DFT results

Within LDA, β-tin monoselenide (space group Cmcm, #63) ((010) plane strained biaxially by -2%) is found to have an E_strained − E_unstrained of 8.546 meV atom⁻¹ and a mean in-plane normal stress in the tension-positive convention of -2.751 GPa. ordered Si0.5Ge0.5 (space group P-3m1, #164) ((0001) plane strained biaxially by +4.5%) was studied in PBE, where its E_strained − E_unstrained equals 46.59 meV atom⁻¹ and its mean in-plane normal stress in the tension-positive convention equals 6.873 GPa. Within PBEsol, Cs4Au6S5 (space group P31m) (-1.5% uniaxial strain along [11-20], other dimensions held) is found to have an E_strained − E_unstrained of 0.542 meV atom⁻¹ and a longitudinal stress in uniaxial tension (+) or compression (−) of -0.327 GPa. Cd2SO (space group P4/mmm, #123) ((110) plane strained biaxially by -1%) was studied in PET-OMat-S (machine-learned potential), where its E_strained − E_unstrained equals 1.644 meV atom⁻¹ and its mean in-plane normal stress in the tension-positive convention equals -1.536 GPa. Within PBEsol, Ta3CN2 (space group Amm2) (+1% biaxial strain in the (010) plane) is found to have an E_strained − E_unstrained of 4.348 meV atom⁻¹ and a mean in-plane normal stress in the tension-positive convention of 6.055 GPa. ordered AlTa0.5Nb0.5N2O (space group P1, #1) (-2.4% strain along [100], no Poisson relaxation) was studied in PBE, where its E_strained − E_unstrained equals 4.388 meV atom⁻¹ and its longitudinal stress in uniaxial tension (+) or compression (−) equals -3.382 GPa. Within MACE-MPA-0 (machine-learned potential), Sr2FeNbO6 (strontium iron niobate) (space group P4/mmm, #123) (+4.5% biaxial strain parallel to (110), zero out-of-plane strain) is found to have an E_strained − E_unstrained of 50.95 meV atom⁻¹ and a mean in-plane normal stress in the tension-positive convention of 12.49 GPa. Within PBE+D3(BJ), trigonal tellurium (+2.4% biaxial strain parallel to (0001), zero out-of-plane strain) is found to have an E_strained − E_unstrained of 6.791 meV atom⁻¹ and a mean in-plane normal stress in the tension-positive convention of 1.335 GPa.